Computed values

aqueous-phase ligand substitution step [Co(NH₃)₃(H₂O)₃]²⁺ + NH₃ ⇄ [Co(NH₃)₄(H₂O)₂]²⁺ + H₂O by ωB97M-V/C-PCM//B3LYP-D4 with no outer waters (remark: the same calculation in ωB97M-V/SMD missed its lab check) => lg K for complex formation at 25 °C 3.9
Cl⁻ production by DEA to gas-phase HfClBr with HfBr as the neutral fragment by ωB97M-V//ωB97X-D3(BJ) (remark: not checked against measurements; spin-contaminated) => thermodynamic threshold energy at 0 K 1.71 eV